tetragonal C3GeSi4 in P-4m2, neutral V_Ge, 32-atom supercell, referenced to the pure elements / PBE (remark: doubtful: it includes the strain energy of another functional's geometry) / defect formation enthalpy ΔHf: -2.79 eV